Within HSE06 ΔSCF on r2SCAN+rVV10 geometries, a Cl atom (bonded to Nb; Cl-Nb 2.32 Å; one of 3 alike) of intact adsorbed NbCl5 on amorphous HfO<sub>2</sub> with 6.7 OH groups/nm² (coverage 0.84 per nm²) (remark: not checked against measurements; one small patch, and a learned potential made the glass; a bond of the surface opens) is found to have a Cl 2p3/2 chemical shift referenced to gas-phase NbCl<sub>5</sub>, mean of 5 Cl bonded to Nb of -3.05 eV.
A Cl atom (bonded to Si, and to Ir of the surface) of intact adsorbed SiCl2 on uncovered (111) face of iridium (coverage 0.98 per nm²) was studied in r2SCAN ΔSCF on r2SCAN+rVV10 geometries (remark: not checked against measurements; at best metastable, as a reacted form is lower), where its Cl 2p3/2 binding energy shift relative to Cl bonded to Si in gas-phase SiCl<sub>2</sub> (work function of the adsorbate-free surface added) equals -1.82 eV, its Cl 2p3/2 BE shift, initial-state part (adsorbate-free surface WF added, reference: Cl bonded to Si in gas-phase SiCl<sub>2</sub>) equals 1.06 eV and its Cl 2p3/2 BE shift due to final-state effects, referenced to Cl bound to Si in SiCl<sub>2</sub> vapor (WF of the adsorbate-free surface added to the BE) equals -2.88 eV.
Within PBEsol ΔSCF on r2SCAN+rVV10 geometries, a Cl atom (bonded to Ge of the surface; accepting an H bond from O) of reacted Cl2 (split into Cl (on Ge) and Cl (with no bond to the surface)) on Ge(100)-(2×1) with every dimer capped by one OH and one H, the OH groups aligned on one side of the row (coverage 0.78 per nm²) (remark: not checked against measurements; other products may be lower) is found to have a Cl 2p3/2 core-electron binding energy shift (ΔCEBE) relative to Cl bound to Cl in an isolated Cl<sub>2</sub> molecule of -4.55 eV.
A Cl atom (bonded to Al) of intact adsorbed AlCl3 on F-covered AlN(0001) (3 F per 4 topmost Al) (coverage 1.00 per nm²) was studied in r2SCAN ΔSCF on r2SCAN+rVV10 geometries (remark: not checked against measurements; the slab has an unscreened polarization field; partly dissociated, with a bond stretched by over 18%; at best metastable, as a reacted form is lower; a bond of the surface opens), where its Cl 2p3/2 BE shift (reference: Cl attached to Al in AlCl<sub>3</sub> vapor) equals -1.20 eV, its Cl 2p3/2 BE shift, initial-state part (reference: Cl bonded to Al in gas-phase AlCl<sub>3</sub>) equals -0.30 eV and its final-state contribution to the Cl 2p3/2 core-level shift relative to Cl bonded to Al in gas-phase AlCl<sub>3</sub> equals -0.90 eV.
A Cl atom (bonded to Ti of the surface; one of 2 alike) of reacted WCl6 (split into Cl4W (on N and Ti) and 2 × Cl (on Ti)) on clean TiN(100) surface (coverage 0.86 per nm²) was studied in PBEsol ΔSCF on r2SCAN+rVV10 geometries (remark: not checked against measurements; other products may be lower), where its Cl 2p3/2 binding energy shift relative to Cl bonded to W in gas-phase WCl<sub>6</sub> (work function of the adsorbate-free surface added) equals -4.96 eV.
A Cl atom (bonded to Ta of the surface) of the adsorbed product of the step MoO2Cl2 → MoO2Cl* + Cl* on clean, distorted cubic TaN(100) surface (coverage 0.65 per nm²) was studied in PBEsol ΔSCF on r2SCAN+rVV10 geometries (remark: not checked against measurements; the thin slab distorts; the surface is metastable, as it has a lower form; the program warned about the relaxation's electronic state; the slab is probably too thin, so it may be 0.4 eV off; the product may have lower forms), where its Cl 2p3/2 binding energy shift relative to Cl bonded to Mo in gas-phase MoO<sub>2</sub>Cl<sub>2</sub> (work function of the adsorbate-free surface added) equals -4.84 eV.
Within HSE06 ΔSCF on r2SCAN+rVV10 geometries, a Cl atom (in Cl4Ta; bonded to Ta, and to Zn of the surface) of reacted TaCl5 (split into Cl4Ta (on O and Zn) and Cl (on Zn)) on hydroxylated wurtzite ZnO(0001) (5.6 bridging OH/nm²) (coverage 0.92 per nm²) (remark: not checked against measurements; the slab has an unscreened polarization field; other products may be lower) is found to have a Cl 2p3/2 chemical shift referenced to gas-phase TaCl<sub>5</sub>, mean of 5 Cl bonded to Ta of -4.23 eV.
A Cl atom (in Cl5W; bonded to W, and to Al of the surface; Cl-W 2.53 Å, Cl-surface Al 2.29 Å) of reacted WCl6 (split into Cl5OW (with O from the slab, on Al) and Cl (on Al)) on bare α-Al2O3(0001) (coverage 0.73 per nm²) was studied in r2SCAN ΔSCF on r2SCAN+rVV10 geometries (remark: not checked against measurements; other products may be lower), where its Cl 2p3/2 BE shift (reference: Cl attached to W in WCl<sub>6</sub> vapor) equals -0.89 eV, its Cl 2p3/2 BE shift, initial-state part (reference: Cl bonded to W in gas-phase WCl<sub>6</sub>) equals -0.54 eV and its final-state contribution to the Cl 2p3/2 core-level shift relative to Cl bonded to W in gas-phase WCl<sub>6</sub> equals -0.35 eV.
Within PBEsol ΔSCF on r2SCAN+rVV10 geometries, a Cl atom (bonded to Mo, and to 3 Co of the surface) of intact adsorbed MoOCl4 on uncovered (0001) face of cobalt (coverage 1.19 per nm²) (remark: not checked against measurements; at best metastable, as a reacted form is lower) is found to have a Cl 2p3/2 binding energy shift relative to Cl bonded to Mo in gas-phase MoOCl<sub>4</sub> (work function of the adsorbate-free surface added) of -1.83 eV.
A Cl atom (bonded to Si, and to W of the surface; one of 4 alike) of intact adsorbed Si2Cl6 on uncovered (110) face of tungsten (coverage 0.88 per nm²) was studied in RPBE ΔSCF on r2SCAN+rVV10 geometries (remark: not checked against measurements; at best metastable, as a reacted form is lower), where its Cl 2p3/2 binding energy shift relative to Cl bonded to Si in gas-phase Si<sub>2</sub>Cl<sub>6</sub> (work function of the adsorbate-free surface added) equals -1.23 eV.
Within HSE06 ΔSCF on r2SCAN+rVV10 geometries, a Cl atom (in Cl3HOTa; bonded to Ta; Cl-Ta 2.38 Å; one of 2 alike) of the adsorbed product of the step O-TaCl4* + H2O → O-TaCl3(OH)* + HCl (earlier: TaCl5 binds at O-H and loses Cl as HCl) on α-cristobalite SiO<sub>2</sub>(101) slab with single (Q3) silanols at a coverage of 4.9 nm⁻² (coverage 0.61 per nm²) (remark: not checked against measurements; the product may have lower forms) is found to have a Cl 2p3/2 chemical shift referenced to gas-phase TaCl<sub>5</sub>, mean of 5 Cl bonded to Ta of -1.19 eV.
A Cl atom (bonded to Si, and to Ru of the surface) of intact adsorbed SiMeCl3 on Ru(0001), with a quarter layer of O in hcp hollows (2×2) (coverage 0.99 per nm²) was studied in RPBE ΔSCF on r2SCAN+rVV10 geometries (remark: not checked against measurements; at best metastable, as a reacted form is lower), where its core-level Cl 2p3/2 binding-energy shift (relative to Cl bonded to Si in gaseous SiMeCl3, after adding the adsorbate-free surface's work function) equals -1.17 eV.
Within r2SCAN ΔSCF on r2SCAN+rVV10 geometries, a Cl atom (bonded to Mo; Cl-Mo 2.25 Å; one of 2 alike) of intact adsorbed MoOCl4 on H-covered Si(100)-p(2×1) with all dimers doubly occupied (one H per dimer Si) (coverage 0.85 per nm²) (remark: not checked against measurements; partly dissociated, with a bond stretched by over 18%; at best metastable, as a reacted form is lower; a bond of the surface opens; less sure, as electrons probably drifted into a level that the hole pulls down) is found to have a Cl 2p3/2 BE shift (reference: Cl attached to Mo in MoOCl<sub>4</sub> vapor) of -2.31 eV and a final-state contribution to the Cl 2p3/2 core-level shift relative to Cl bonded to Mo in gas-phase MoOCl<sub>4</sub> of -1.08 eV.
Within HSE06 ΔSCF on r2SCAN+rVV10 geometries, a Cl atom (in Cl3Ti; bonded to Ti, and to 2 Y of the surface; one of 2 alike) of the adsorbed product of the step O-H* + TiCl4 → O-TiCl3* + HCl on Y<sub>2</sub>O<sub>3</sub>(111) (bixbyite, hydroxylated, bridging OH: 3.1 nm⁻²) (coverage 0.52 per nm²) (remark: not checked against measurements; the product may have lower forms) is found to have a Cl 2p3/2 BE shift (reference: Cl attached to Ti in TiCl<sub>4</sub> vapor) of -3.35 eV.
A Cl atom (in Cl3Si; bonded to Si; one of 3 alike) of the adsorbed product of the step SiCl3* → SiCl2* + Cl* (earlier: Si2Cl6 dissociates at its bond to SiCl3; SiCl3 = trichlorosilyl) on bare β-Si3N4(0001) (coverage 0.67 per nm²) was studied in PBEsol ΔSCF on r2SCAN+rVV10 geometries (remark: not checked against measurements; the surface is metastable, as it has a lower form; the product may have lower forms), where its Cl 2p3/2 BE shift (reference: Cl attached to Si in Si<sub>2</sub>Cl<sub>6</sub> vapor) equals -1.83 eV.
A Cl atom (bonded to Mo, and to Si of the surface; one of 2 alike) of intact adsorbed MoOCl4 on clean Si-Co-Si trilayer-terminated CoSi<sub>2</sub>(111) (coverage 0.91 per nm²) was studied in RPBE ΔSCF on r2SCAN+rVV10 geometries (remark: not checked against measurements; partly dissociated, with a bond stretched by over 18%; at best metastable, as a reacted form is lower), where its Cl 2p3/2 binding energy shift relative to Cl bonded to Mo in gas-phase MoOCl<sub>4</sub> (work function of the adsorbate-free surface added) equals -1.89 eV.
A Cl atom (bonded to 4 Cu of the surface) of adsorbed atomic Cl on bare Cu(100) (coverage 0.99 per nm²) was studied in RPBE ΔSCF on r2SCAN+rVV10 geometries (remark: not checked against measurements), where its Cl 2p3/2 binding energy shift relative to Cl bonded to H in gas-phase HCl (work function of the adsorbate-free surface added) equals -4.27 eV.
A Cl atom (in Cl4Si2; bonded to Si; one of 4 alike) of reacted Si2Cl6 (split into Cl4Si2 (on O) and 2 × Cl (on Ga)) on bare (010) face of beta-Ga<sub>2</sub>O<sub>3</sub> (coverage 0.73 per nm²) was studied in PBEsol ΔSCF on r2SCAN+rVV10 geometries (remark: not checked against measurements; the surface is metastable, as it has a lower form; other products may be lower), where its Cl 2p3/2 BE shift (reference: Cl attached to Si in Si<sub>2</sub>Cl<sub>6</sub> vapor) equals -1.41 eV.
A Cl atom (in Cl3In; bonded to In, and to Si of the surface) of reacted InCl3 (inserted into a surface Ge-Si bond) on Si0.5Ge0.5(100)-(2×1), with one H on each dimer atom (coverage 0.82 per nm²) was studied in r2SCAN ΔSCF on r2SCAN+rVV10 geometries (remark: not checked against measurements; one random arrangement of the alloy; other products may be lower), where its Cl 2p3/2 BE shift (reference: Cl attached to In in InCl<sub>3</sub> vapor) equals -1.56 eV, its Cl 2p3/2 BE shift, initial-state part (reference: Cl bonded to In in gas-phase InCl<sub>3</sub>) equals 0.34 eV and its final-state contribution to the Cl 2p3/2 core-level shift relative to Cl bonded to In in gas-phase InCl<sub>3</sub> equals -1.90 eV.
A Cl atom (bonded to Si; Cl-Si 2.03 Å) of intact adsorbed Si2Cl6 on clean GaN(10-10) surface (coverage 1.01 per nm²) was studied in HSE06 ΔSCF on r2SCAN+rVV10 geometries (remark: not checked against measurements; partly dissociated, with a bond stretched by over 18%; at best metastable, as a reacted form is lower), where its Cl 2p3/2 BE shift (reference: Cl attached to Si in Si<sub>2</sub>Cl<sub>6</sub> vapor) equals -1.20 eV.
A Cl atom (bonded to Ta, and to Rh of the surface; one of 2 alike) of intact adsorbed TaCl5 on bare Rh(111) (coverage 1.01 per nm²) was studied in r2SCAN ΔSCF on r2SCAN+rVV10 geometries (remark: not checked against measurements), where its ΔE<sub>B</sub>(Cl 2p3/2) + Φ(adsorbate-free surface), relative to the average over 5 Cl bonded to Ta in gaseous TaCl<sub>5</sub> equals -2.04 eV, its initial-state part of the Cl 2p3/2 shift (relative to Cl bonded to Ta in gaseous TaCl5, a mean over 5 such atoms, after adding the adsorbate-free surface's work function) equals 0.53 eV and its final-state (screening) part of the Cl 2p3/2 shift (relative to Cl bonded to Ta in gaseous TaCl5, a mean over 5 such atoms, after adding the adsorbate-free surface's work function) equals -2.57 eV.
A Cl atom (in BCl2; bonded to B, and to Zr of the surface; one of 2 alike) of the adsorbed product of the step O-H* + BCl3 → O-BCl2* + HCl on hydroxylated m-ZrO<sub>2</sub>(-111) at a bridging OH coverage of 4.5 nm⁻² (coverage 0.75 per nm²) was studied in PBEsol ΔSCF on r2SCAN+rVV10 geometries (remark: not checked against measurements; the product may have lower forms), where its Cl 2p3/2 BE shift (reference: Cl attached to B in BCl<sub>3</sub> vapor) equals -3.17 eV.
Within r2SCAN ΔSCF on r2SCAN+rVV10 geometries, a Cl atom (bonded to In of the surface) of the adsorbed product of the step TiCl4 → TiCl3* + Cl* on clean InAs(110) surface (coverage 0.64 per nm²) (remark: not checked against measurements; the product may have lower forms) is found to have a Cl 2p3/2 BE shift (reference: Cl attached to Ti in TiCl<sub>4</sub> vapor) of -3.65 eV, a Cl 2p3/2 BE shift, initial-state part (reference: Cl bonded to Ti in gas-phase TiCl<sub>4</sub>) of -1.98 eV and a final-state contribution to the Cl 2p3/2 core-level shift relative to Cl bonded to Ti in gas-phase TiCl<sub>4</sub> of -1.67 eV.
A Cl atom (bonded to 3 Mo of the surface; one of 2 alike) of reacted AlMeCl2 (split into CH3Al (on Mo) and 2 × Cl (on Mo)) on uncovered (110) face of molybdenum (coverage 0.89 per nm²) was studied in PBEsol ΔSCF on r2SCAN+rVV10 geometries (remark: not checked against measurements; other products may be lower), where its core-level Cl 2p3/2 binding-energy shift (relative to Cl bonded to Al in gaseous AlMeCl2, after adding the adsorbate-free surface's work function) equals -1.63 eV.
Within HSE06 ΔSCF on r2SCAN+rVV10 geometries, a Cl atom (bonded to Ti, and to Ga of the surface; one of 2 alike) of intact adsorbed TiCl4 on clean GaAs(110) surface (coverage 0.74 per nm²) (remark: not checked against measurements) is found to have a Cl 2p3/2 BE shift (reference: Cl attached to Ti in TiCl<sub>4</sub> vapor) of -2.31 eV.
A Cl atom (in Cl4W; bonded to W, and to 3 Ta of the surface; one of 4 alike) of the adsorbed product of the step WCl5 → WCl4* + Cl* on uncovered (110) face of tantalum (coverage 0.81 per nm²) was studied in RPBE ΔSCF on r2SCAN+rVV10 geometries (remark: not checked against measurements; the product may have lower forms), where its Cl 2p3/2 binding energy shift relative to Cl bonded to H in gas-phase HCl (work function of the adsorbate-free surface added) equals -2.52 eV.
A Cl atom (bonded to Al of the surface) of reacted SiHCl3 (split into Cl2HSi (on Al) and Cl (on Al)) on bare Al(111) (coverage 0.91 per nm²) was studied in PBEsol ΔSCF on r2SCAN+rVV10 geometries (remark: not checked against measurements; other products may be lower), where its Cl 2p3/2 binding energy shift relative to Cl bonded to Si in gas-phase SiHCl<sub>3</sub> (work function of the adsorbate-free surface added) equals -4.24 eV.
Within PBEsol ΔSCF on r2SCAN+rVV10 geometries, a Cl atom (in Cl4Mo; bonded to Mo, and to 3 Nb of the surface; one of 4 alike) of the adsorbed product of the step MoCl5 → MoCl4* + Cl* on bare Nb(110) (coverage 0.81 per nm²) (remark: not checked against measurements; the product may have lower forms) is found to have a Cl 2p3/2 binding energy shift relative to Cl bonded to H in gas-phase HCl (work function of the adsorbate-free surface added) of -2.75 eV.
Within PBEsol ΔSCF on r2SCAN+rVV10 geometries, a Cl atom (bonded to W, and to Al of the surface; Cl-W 2.73 Å, Cl-surface Al 2.26 Å; one of 2 alike) of intact adsorbed WCl6 on bare NiAl(110) (coverage 1.08 per nm²) (remark: not checked against measurements; partly dissociated, with a bond stretched by over 18%; may be in another magnetic state; at best metastable, as a reacted form is lower) is found to have a Cl 2p3/2 binding energy shift relative to Cl bonded to W in gas-phase WCl<sub>6</sub> (work function of the adsorbate-free surface added) of -2.50 eV.
Within HSE06 ΔSCF on r2SCAN+rVV10 geometries, a Cl atom (bonded to Ta; Cl-Ta 2.35 Å) of intact adsorbed TaCl5 on amorphous InGaZnO<sub>4</sub> with 6.9 OH groups/nm² (coverage 0.86 per nm²) (remark: not checked against measurements; one small patch, and a learned potential made the glass; the surface is metastable, as it has a lower form; at best metastable, as a reacted form is lower; a bond of the surface opens) is found to have a Cl 2p3/2 chemical shift referenced to gas-phase TaCl<sub>5</sub>, mean of 5 Cl bonded to Ta of -2.95 eV.
A Cl atom (no bond to the surface; accepting 3 H bonds from O; one of 2 alike) of reacted SiH2Cl2 (split into SiH2 (on O) and 2 × Cl (with no bond to the surface)) on MgO(111) after surface hydroxylation, with 13.1 OH/nm² in bridging positions (coverage 1.09 per nm²) was studied in PBEsol ΔSCF on r2SCAN+rVV10 geometries (remark: not checked against measurements; other products may be lower), where its Cl 2p3/2 BE shift (reference: Cl attached to Si in SiH<sub>2</sub>Cl<sub>2</sub> vapor) equals -6.16 eV.
A Cl atom (in AlCl2; bonded to Al; accepting an H bond from O) of the adsorbed product of the step O-H* + AlCl3 → O-AlCl2* + HCl on amorphous Ta<sub>2</sub>O<sub>5</sub> with 4.7 OH groups/nm² (coverage 0.79 per nm²) was studied in PBEsol ΔSCF on r2SCAN+rVV10 geometries (remark: not checked against measurements; one small patch, and a learned potential made the glass; the surface is metastable, as it has a lower form; the product may have lower forms), where its Cl 2p3/2 BE shift (reference: Cl attached to Al in AlCl<sub>3</sub> vapor) equals -3.28 eV.